Calculated properties

Q: What does LDA give for neutral C at an interstitial site in cubic La6In2NO [Fm-3m] (cell size N_atoms = 40)?
A: The D(E) averaged from about 0.4 eV below to about 0.4 eV above EF is 0.588 states/eV per atom.

Task: estimate the HSE06 result for tetragonal Mn3Co5Ni2 [P4/mmm] (remark: not the ground state).
Answer: D(E) averaged from about 0.4 eV below to about 0.4 eV above EF 0.321 states/eV per atom, degree of spin polarisation around EF -38.12 % and highest spin magnetic moment among all atomic sites 3.829 μ_B